When an aluminum dopant on a silicon site (5-fold site) in tetragonal Ir1 La1 Si3 (I4mm) (6.67% Al) is calculated with r2SCAN, the density of states N(E) averaged over approximately EF ± 0.4 eV is 0.288 states/eV per atom. When monoclinic Co1 Pd1 Si2 (P21) is calculated with PET-OMat-S (machine-learned potential) (remark: without LO-TO splitting), the highest-frequency Γ mode without LO–TO splitting is 353 1/cm. We ran PET-OMAD-S (machine-learned potential) on the (11-20) surface of PtCoOSe (R3m) (4.7 Å film) and found that its surface energy is 0.88 J/m2. When the (1 0 0) facet of orthorhombic lithium metagermanate (Cmc21) (9.6 Å film) is calculated with RPBE, the ionisation energy is 6.04 eV.